PBE0-D3(BJ)/SMD//B3LYP-D4 with 12 explicit outer waters predicts that the aqueous half-reaction [Cu(OH)(H2O)5]⁺ + e⁻ ⇌ [Cu(OH)(H2O)] + 4 H2O (remark: the method's mean absolute error on like measurements is 0.19 V) has a standard reduction potential vs. SHE of 0.25 V. ωB97M-V/SMD//B3LYP-D4 with 12 explicit outer waters predicts that the aqueous half-reaction [NiF3(H2O)3] + e⁻ ⇌ [NiF3(H2O)3]⁻ (remark: the method's mean absolute error on like measurements is 0.19 V) has a standard reduction potential vs. SHE of 2.67 V. r²SCAN-D4/SMD//B3LYP-D4 with no outer waters and a literature proton hydration energy gives the aqueous half-reaction [Cu(C4H5NO4)(H2O)3] + e⁻ ⇌ [Cu(C4H5NO4)(H2O)]⁻ + 2 H2O (ligand, in any protonation state: iminodiacetate) (remark: the same calculation in ωB97M-V/SMD missed its lab check; the method's mean absolute error on like measurements is 0.26 V) a standard reduction potential vs. SHE of -0.60 V. ωB97M-V/SMD//B3LYP-D4 with no outer waters and a literature proton hydration energy gives the aqueous half-reaction [SnCl3(OH)(H2O)2] + 2 e⁻ ⇌ [SnCl3(OH)]²⁻ + 2 H2O (remark: this method missed its lab check; the method's mean absolute error on like measurements is 0.49 V) a standard reduction potential vs. SHE of 0.10 V. r²SCAN-D4/SMD//B3LYP-D4 with no outer waters and a literature proton hydration energy gives the aqueous half-reaction [AsO(OH)3] + 2 e⁻ ⇌ [AsO2(OH)]²⁻ + H2O (remark: the same calculation in ωB97M-V/SMD missed its lab check; the method's mean absolute error on like measurements is 0.26 V) a standard reduction potential vs. SHE of -0.55 V. PBE0-D3(BJ)/SMD//B3LYP-D4 with 12 explicit outer waters predicts that the aqueous half-reaction [MoCl(OH)3(H2O)2] + H⁺ + e⁻ ⇌ [MoCl(OH)2(H2O)3] (remark: the method's mean absolute error on like measurements is 0.19 V) has a standard reduction potential vs. SHE of -0.04 V. PBE0-D3(BJ)/SMD//B3LYP-D4 with 12 explicit outer waters predicts that the aqueous half-reaction [MoO(H2O)5]²⁺ + H⁺ + e⁻ ⇌ [Mo(OH)(H2O)5]²⁺ (remark: the method's mean absolute error on like measurements is 0.19 V; a structure keeps a stray imaginary mode) has a standard reduction potential vs. SHE of 0.43 V. PBE0-D3(BJ)/SMD//B3LYP-D4 with 12 explicit outer waters gives the aqueous half-reaction [Sn(OH)2(H2O)4]²⁺ + 2 e⁻ ⇌ [Sn(OH)2(H2O)] + 3 H2O (remark: the method's mean absolute error on like measurements is 0.19 V) a standard reduction potential vs. SHE of 0.09 V.